Simulation summary

| compound | space group | theory | remark | net spin moment [μB/atom] |
|---|---|---|---|---|
| TiCeGe | I4/mmm, tetragonal | r²SCAN | - | 1.01 |
| HgTlO$_2$Cl | C2/m, monoclinic | HSE | - | 0.00 |
| AlGaOsSc | P4/nmm, tetragonal | r²SCAN | - | 0.00 |
| BaMgGe | Pnma | GGA-PBE | - | 0.00 |
| CoSrF$_6$ | R-3, rhombohedral | r²SCAN | - | 0.12 |
| Dy$_2$SiTe | P6$_3$/mmc, hexagonal | r²SCAN | 4f moments left out | 0.00 |
| IrFe$_3$Y$_2$ | R-3m, rhombohedral | GGA-PBE | - | 1.04 |
| Tb$_3$Ca$_2$GeSi$_2$ | Cmcm, orthorhombic | r²SCAN | 4f moments left out | 0.11 |
| W2NiB2 | Immm | r²SCAN | - | 0.00 |
| Ga$_4$Co$_4$Ca$_3$ | I-43m, cubic | r²SCAN | - | 0.00 |
| MnLiP | P4/nmm, tetragonal | r2SCAN+rVV10 | - | 0.00 |
| MnLaAsO$_6$ | P312, trigonal | r²SCAN | - | 0.00 |
| CrF$_2$ | P2$_1$/c, monoclinic | r²SCAN | - | 1.33 |
| Cr23C6-type Co$_{23}$B$_6$ | - | r²SCAN | - | 1.19 |
| SnTi$_2$B | P6$_3$/mmc, hexagonal | r²SCAN | - | 0.00 |
| Rb3ZrF7 | Fmm2 | r²SCAN | - | 0.00 |
| Co$_3$YP$_2$ | P6/mmm, hexagonal | r²SCAN | - | 0.00 |
| Al$_3$Ni$_2$Co$_3$Zr$_4$ | Amm2, orthorhombic | r2SCAN+rVV10 | - | 0.00 |
| Sc$_2$Cs$_3$Br$_9$ | R3m, rhombohedral | r2SCAN+rVV10 | - | 0.00 |
| CrAgCs$_2$I$_6$ | P-3m1, trigonal | r2SCAN+rVV10 | - | 0.00 |
| Mn$_2$Bi$_3$Sb$_3$O$_{14}$ | R-3m, rhombohedral | r2SCAN+U | - | 0.00 |
| YZrAu2 | Fm-3m | GGA-PBE | - | 0.00 |
| Ga$_3$Hf$_2$ | Fdd2, orthorhombic | r²SCAN | - | 0.00 |
| Be$_6$O$_9$B$_2$ | C2/c, monoclinic | r²SCAN | - | 0.00 |
| CoFeSi$_2$ | P2$_1$, monoclinic | r²SCAN | - | 0.26 |
| BaLiCl$_3$ | Ama2, orthorhombic | BEEF-vdW | - | 0.00 |
| PdCu$_2$Ba$_2$O$_5$ | Cmmm, orthorhombic | r²SCAN | - | 0.00 |
| TlMnTe2 | I-4m2 | r²SCAN | - | 1.00 |
| UB$_{12}$ | P-3m1, trigonal | GGA-PBE | - | 0.00 |
| Be$_3$Fe | Pmmn, orthorhombic | r²SCAN | - | 0.00 |
| FeTiSi | Pnma, orthorhombic | r²SCAN | - | 0.00 |
| Mg(BF4)I | P42/ncm | GGA-PBEsol | - | 0.00 |